{"compound": "dissociative ionization of gaseous N₂O into NO + N⁺ + 2 e⁻ by electron impact", "system": "parent molecule: nitrous oxide", "method": "ωB97M-V//ωB97X-D3(BJ)", "thermochemical reaction threshold ΔE(0 K) [eV]": 19.40}
{"compound": "TiN(111), with a full layer of O in the places of the next N, and H on one O in three, carrying the product of O-H* + RuCp2 → O-Ru(C5H5)* + CpH", "system": "H2 adsorbed, surface cell area 0.93 nm²", "method": "transition-state theory on optB88-vdW//r²SCAN+rVV10", "remark": "not checked against measurements", "log10 k_des (k_des in s⁻¹) for desorption of the intact molecule at 150 °C": 12.7, "log10 k_des (k_des in s⁻¹) for desorption of the intact molecule at 250 °C": 12.8, "log10 k_des (k_des in s⁻¹) for desorption of the intact molecule at 350 °C": 12.8, "log10 k_des (k_des in s⁻¹) for desorption of the intact molecule at 450 °C": 12.8}